Calculated properties

According to TASK, Si_i near the SiO2/Si3N4 interface (1.8 Å into the amorphous SiO2 from interface 1, bonded to 1 N + 2 O + 1 Si at charge +2, bonded to 2 O + 2 Si at charge 0) (remark: one site in one model; includes a wider rearrangement of the stack; the defect moves or rebonds away from this site; not converged with the cell's size; the same calculation in HSE06 missed its lab check) has an effective correlation energy U (charge +1) of -1.26 eV. At the HISS level, Ga vacancy near the pseudomorphic Al0.25Ga0.75N/GaN(0001) interface (in GaN, 1.6 Å from interface 2 (GaN (000-1), N face, against Al0.25Ga0.75N), 4 N neighbours) (remark: one site in one model; the same calculation in HSE06 missed its lab check) shows an effective correlation energy U (charge -1) of 0.70 eV and an effective correlation energy U (charge -2) of 0.43 eV. At the HSE06 level, amorphous indium zinc oxide (1:5 In:Zn) with one O replaced by N (averaged over 3 sites where the replaced O was coordinated by 2 In and 2 Zn) (remark: a learned potential made the glass; not checked against measurements, and a related check on crystals missed; a single hole may be bound too weakly) shows an effective correlation energy U of -0.27 eV. According to HISS, an O vacancy in the near-interface region of amorphous Al2O3 on (001)-oriented bixbyite In2O3 (at a depth of 3.1 Å in amorphous Al2O3 from interface 2, 3-fold coordinated by Al) (remark: one site in one model; not converged with the cell's size; a lower structure may be missing; the same calculation in HSE06 missed its lab check) has an effective correlation energy U (charge +1) of -1.43 eV. At the r2SCAN level, a vacant oxygen site near the boundary between the Al2O3 overlayer and indium-terminated InP(001) (1.1 Å into the amorphous Al2O3 from interface 1, the upper cation-terminated (001) face of InP against Al2O3, at a site bonded to 2 Al + 1 In) (remark: one site in one model; a lower structure may be missing; the same calculation in HSE06 missed its lab check) shows an effective correlation energy U (charge +1) of 0.22 eV. According to TASK, interstitial H near the orthorhombic HfO2(100)/amorphous Al2O3 interface (z = 3.5 Å into a-Al2O3 (z = 0 at interface 1), nearest bonded atoms 1 O at q = +1 and 2 Al at q = -1) (remark: one site in one model; its depth differs with its charge; the same calculation in HSE06 missed its lab check) has an effective correlation energy U (charge 0) of -3.61 eV. According to HSE06, oxygen interstitial close to the amorphous ZrO2/amorphous Al2O3 interface (layer: amorphous Al2O3, distance from interface 2: 2.6 Å, bonded atoms: 2 Al + 1 O (charge +2), 3 Al (charge -2)) (remark: one site in one model; the defect moves or rebonds away from this site; not converged with the cell's size; its depth differs with its charge; this method missed its lab check) has an effective correlation energy U (charge -1) of -0.41 eV. At the r2SCAN level, an oxygen vacancy near the a-SiO2/β-Ga2O3(-201) interface (1.0 Å into the β-Ga2O3 from interface 1, at a site bonded to 3 Ga + 1 Si) (remark: one site in one model; not converged with the cell's size; the same calculation in HSE06 missed its lab check) shows an effective correlation energy U (charge +1) of -0.48 eV.